Calculated properties

Ti3Co2PtGe3 in R32, No. 155
functional: PET-OMat-S (machine-learned potential)
aggregate shear-wave velocity V_S: 2.804 km/s
Θ_D (elastic): 384.2 K

ordered Cs0.5Rb0.5SbS0.5Te1.5 in P1, No. 1
functional: PET-MAD-S 1.6 (machine-learned potential)
aggregate shear-wave velocity V_S: 0.996 km/s
Θ_D (elastic): 94.79 K

Mg4ZnCdSe6 in C2/m, No. 12
functional: HSE06
aggregate shear-wave velocity V_S: 2.713 km/s
Θ_D (elastic): 327.7 K

In3P2As in Pmn2_1, No. 31
functional: LDA
aggregate shear-wave velocity V_S: 2.493 km/s
Θ_D (elastic): 281.6 K

ordered MgGe2Te0.5SSe1.5 in Cm, No. 8
functional: PBEsol
aggregate shear-wave velocity V_S: 2.539 km/s
Θ_D (elastic): 303.6 K

Zn2HfO4 in Imma, No. 74
functional: PBEsol
aggregate shear-wave velocity V_S: 2.761 km/s
Θ_D (elastic): 406.7 K

ordered AlGaS2.5Se0.5 in C2, No. 5
functional: PBEsol
aggregate shear-wave velocity V_S: 3.220 km/s
Θ_D (elastic): 408.6 K

Zr2CoRh in P4/mmm, No. 123
functional: HSE06
aggregate shear-wave velocity V_S: 2.546 km/s
Θ_D (elastic): 329.8 K

IrRhPt10 in C2/m, No. 12
functional: PET-OMAD-S (machine-learned potential)
aggregate shear-wave velocity V_S: 1.893 km/s
Θ_D (elastic): 259.1 K

KCdSbBr5Cl in P1, No. 1
functional: PET-OMAD-S (machine-learned potential)
aggregate shear-wave velocity V_S: 1.114 km/s
Θ_D (elastic): 114.5 K

Au2SiSe3 in Cc
functional: PBEsol
aggregate shear-wave velocity V_S: 1.464 km/s
Θ_D (elastic): 170.4 K

CoAlCu in I4mm, No. 107
functional: HSE06
aggregate shear-wave velocity V_S: 3.473 km/s
Θ_D (elastic): 507.9 K